Fluorine trapped by the nickel vacancy in NiSi2 in No. 225 (F with 2 Si neighbours, one Si atom relocated onto the Ni sublattice, energy includes vacancy creation, F sourced from HF with H2 evolved, removed Ni to its pure element) was studied in DFT (r2SCAN) (remark: not checked against measurements), where its solution energy without ZPE correction equals 4.10 eV and its dissolution energy including zero-point vibrational energy equals 4.04 eV.

Carbon trapped by the nitrogen vacancy in WN in No. 221 (C adjacent to 4 W, counting the cost of creating the vacancy, diamond as C source, pure N as sink for the removed atom) was studied in RPBE on rescaled r²SCAN geometries (remark: not checked against measurements), where its solution energy without ZPE correction equals 1.59 eV.

Ag_Ta in Ta4N3 in No. 139 (defect rock-salt structure with ordered vacancies, lowest of the crystallographically distinct sites) was studied in RPBE on r²SCAN geometries (remark: not checked against measurements), where its defect formation energy of dissolved Ag, chemical potentials fixed by bulk Ag and bulk Ta equals 2.67 eV.

Ta_Si in Ni2Si in No. 62 was studied in optB86b-vdW on r²SCAN geometries (remark: not checked against measurements), where its defect formation energy of dissolved Ta, chemical potentials fixed by bulk Ta and bulk Si equals 1.56 eV.